Relaxed structures from a DFT study of a free-standing (101) film of 8 cation layers cut from polar orthorhombic (Pca21) HfO2; polar axis c, with 5 H2O taken up on each face per 36 Å² cell

They can include metastable forms, forms that only their symmetry keeps from distorting, and reference structures, such as a clean host or a free molecule. Many lattices were held, and may come from another functional. Learned potentials proposed many of the starting structures, and made any amorphous part.

A film (20 H, 16 Hf and 42 O atoms), relaxed in r2SCAN+rVV10:
78
Lattice="5.0147 0 0 0 7.2581 0 0 0 35.4" pbc="T T F"
H 0.307 2.065 7.011
O 0.849 1.966 7.797
O 4.554 5.824 8.127
H 3.601 5.947 8.276
H 0.291 1.496 8.499
H 4.92 6.632 8.533
H 2.104 0.689 8.599
H 1.194 3.319 8.672
H 0.592 4.755 8.83
O 1.276 4.144 9.221
O 2.337 0.048 9.283
H 3.84 0.509 9.705
O 4.792 0.792 9.812
H 4.362 2.421 10.275
H 3.17 5.512 10.314
O 4.351 3.129 10.953
Hf 1.308 0.187 11.119
O 2.591 5.585 11.081
O 2.051 2.117 11.254
Hf 1.145 3.975 11.436
O 0.159 5.805 11.634
Hf 3.574 2.132 12.748
O 0.194 0.987 12.781
O 2.6 0.136 12.874
O 2.44 3.977 13.007
Hf 3.707 5.618 13.087
O 4.941 3.802 13.312
Hf 1.322 0.337 14.63
O 2.688 2.055 14.605
O 4.719 6.376 14.648
O 2.335 5.607 14.816
Hf 1.344 3.702 14.929
O 0.271 1.969 15.406
O 2.299 0.249 16.45
O 0.258 4.514 16.453
Hf 3.644 5.721 16.514
O 2.641 3.673 16.605
Hf 3.674 1.832 16.728
O 4.694 0.078 17.266
O 4.69 2.646 18.3
Hf 1.315 3.831 18.34
O 2.619 5.598 18.259
O 2.322 1.813 18.445
Hf 1.301 7.222 18.57
O 0.243 5.449 19.088
Hf 3.649 1.947 20.149
O 2.328 3.732 20.113
O 0.275 0.758 20.152
O 2.648 7.171 20.248
Hf 3.682 5.34 20.435
O 4.712 3.556 20.942
O 2.596 1.81 21.883
Hf 1.316 0.056 21.989
O 4.641 6.15 22.023
O 2.23 5.339 22.066
Hf 1.339 3.44 22.245
O 0.252 1.696 22.829
O 2.826 3.452 23.744
O 2.384 7.248 23.736
O 0.347 4.412 23.844
Hf 3.511 5.445 23.851
Hf 3.646 1.597 24.082
H 0.315 3.778 24.618
O 4.633 7.04 24.728
H 0.552 6.998 24.969
O 4.984 2.455 25.488
H 1.45 2.056 25.745
O 3.092 5.118 25.82
O 2.416 1.801 25.915
H 2.653 4.274 25.977
H 4.54 2.666 26.314
H 2.358 1.111 26.656
H 4.138 5.613 26.95
O 4.64 6.01 27.723
H 1.341 6.836 27.723
O 2.115 0.154 27.872
H 2.903 6.842 27.902
H 4.675 5.318 28.389

A film (20 H, 16 Hf and 42 O atoms), relaxed in r2SCAN+rVV10:
78
Lattice="5.0147 0 0 0 7.2581 0 0 0 35.5" pbc="T T F"
H 0.912 2.323 7.024
O 1.095 2.077 7.932
H 1.177 2.939 8.481
H 4.037 6.057 8.55
H 2.146 0.967 8.75
O 3.927 5.123 8.754
H 4.838 4.788 8.953
H 0.193 1.084 9.114
H 2.138 4.533 9.069
O 2.453 0.281 9.379
O 1.328 4.12 9.414
H 3.44 0.473 9.603
O 4.869 0.668 9.929
H 4.32 2.488 10.389
H 3.262 5.549 10.425
O 4.414 3.13 11.109
O 2.667 5.676 11.194
Hf 1.342 0.198 11.342
O 2.12 2.102 11.465
Hf 1.224 3.999 11.511
O 0.235 5.795 11.841
O 0.207 0.956 12.914
Hf 3.622 2.166 12.938
O 2.629 0.135 13.088
O 2.471 4.019 13.129
Hf 3.754 5.63 13.248
O 4.964 3.79 13.49
Hf 1.364 0.335 14.822
O 2.704 2.085 14.767
O 4.773 6.364 14.819
O 2.388 5.595 15
Hf 1.371 3.72 15.077
O 0.293 1.966 15.553
O 2.354 0.258 16.614
O 0.293 4.499 16.622
Hf 3.691 5.717 16.686
O 2.673 3.67 16.78
Hf 3.72 1.845 16.898
O 4.747 0.08 17.424
O 2.656 5.604 18.427
O 4.735 2.64 18.474
Hf 1.358 3.829 18.506
O 2.364 1.81 18.619
Hf 1.339 7.225 18.744
O 0.278 5.447 19.251
O 0.312 0.753 20.325
Hf 3.687 1.947 20.323
O 2.37 3.734 20.281
O 2.686 7.171 20.423
Hf 3.721 5.342 20.602
O 4.751 3.558 21.113
O 2.632 1.811 22.053
Hf 1.356 0.058 22.167
O 2.27 5.34 22.235
O 4.681 6.148 22.195
Hf 1.376 3.44 22.415
O 0.291 1.697 23.001
O 2.873 3.457 23.906
O 2.427 7.244 23.908
O 0.392 4.413 24.018
Hf 3.557 5.444 24.009
Hf 3.683 1.602 24.258
H 0.352 3.775 24.791
O 4.658 7.042 24.91
H 0.553 7.006 25.226
O 0.004 2.466 25.655
H 1.496 2.082 25.903
O 3.123 5.092 25.986
O 2.452 1.803 26.082
H 2.72 4.23 26.14
H 4.596 2.667 26.496
H 2.337 0.992 26.696
H 2.407 6.248 26.947
H 4.316 5.583 27.307
O 2.092 6.993 27.518
H 1.182 6.725 27.803
O 4.724 5.959 28.112
H 3.997 6.481 28.476

A film (20 H, 16 Hf and 42 O atoms), relaxed in r2SCAN+rVV10:
78
Lattice="5.0147 0 0 0 7.2581 0 0 0 35.3" pbc="T T F"
H 0.919 2.326 7.017
O 1.096 2.081 7.926
H 1.179 2.943 8.475
H 4.049 6.068 8.558
H 2.145 0.973 8.744
O 3.933 5.134 8.762
H 4.842 4.792 8.955
H 0.193 1.088 9.109
H 2.142 4.538 9.064
O 2.453 0.287 9.373
O 1.332 4.122 9.408
H 3.439 0.479 9.598
O 4.87 0.672 9.924
H 4.323 2.491 10.385
H 3.264 5.553 10.419
O 4.416 3.134 11.103
O 2.668 5.681 11.189
Hf 1.344 0.202 11.337
O 2.122 2.106 11.461
Hf 1.226 4.003 11.505
O 0.236 5.798 11.835
O 0.208 0.96 12.909
Hf 3.624 2.17 12.933
O 2.631 0.139 13.083
O 2.473 4.024 13.124
Hf 3.756 5.635 13.242
O 4.966 3.794 13.485
Hf 1.367 0.339 14.817
O 2.706 2.089 14.761
O 4.776 6.367 14.814
O 2.391 5.599 14.996
Hf 1.373 3.724 15.073
O 0.295 1.969 15.549
O 2.358 0.263 16.609
O 0.295 4.503 16.619
Hf 3.693 5.72 16.681
O 2.676 3.672 16.776
Hf 3.723 1.848 16.895
O 4.751 0.082 17.421
O 2.656 5.607 18.419
O 4.739 2.643 18.471
Hf 1.363 3.833 18.504
O 2.368 1.811 18.617
Hf 1.341 7.226 18.74
O 0.281 5.449 19.252
O 0.316 0.755 20.323
Hf 3.691 1.948 20.317
O 2.376 3.739 20.279
O 2.69 7.167 20.421
Hf 3.732 5.343 20.611
O 4.758 3.553 21.114
O 2.638 1.814 22.049
Hf 1.362 0.055 22.159
O 2.279 5.335 22.247
O 4.691 6.148 22.195
Hf 1.381 3.439 22.414
O 0.3 1.692 23.008
O 2.867 3.443 23.923
O 2.433 7.252 23.901
O 0.38 4.401 24.018
Hf 3.542 5.44 24.039
Hf 3.69 1.599 24.254
H 0.37 3.755 24.779
O 4.675 7.034 24.913
H 0.599 6.963 25.125
O 5.007 2.453 25.702
H 1.517 2.018 25.982
O 2.983 5.151 25.966
O 2.476 1.752 26.094
H 2.507 4.333 26.138
H 4.532 2.88 26.425
H 2.521 0.973 26.763
H 2.778 6.268 27.126
H 0.093 1.06 27.287
O 2.64 7.051 27.73
H 3.528 7.24 28.117
O 0.075 0.711 28.188
H 0.936 0.265 28.283
